Calculated properties

Within PBEsol, HfZrMoRh (space group F-43m) is found to have a density of electronic states g(E) within roughly 0.4 eV on either side of the Fermi level of 0.816 states/eV per atom.

Within OFR2, NbMo2 (space group Fd-3m) is found to have a density of electronic states g(E) within roughly 0.4 eV on either side of the Fermi level of 1.058 states/eV per atom.

Within r2SCAN+D3(BJ), NbTeSe (space group Cm) is found to have a density of electronic states g(E) within roughly 0.4 eV on either side of the Fermi level of 0.729 states/eV per atom and a NbSe2–NbTe2 mixing energy (R3m endmembers as reference) of 9.370 meV atom⁻¹.

Within HISS, Y8Cu3Au3Zn2 (space group I4/mmm) is found to have a density of electronic states g(E) within roughly 0.4 eV on either side of the Fermi level of 0.487 states/eV per atom.